At the r2SCAN level, the (001) face of wolframite indium tantalate (d_slab = 10.4 Å) shows a surface energy γ of 1.53 J/m2.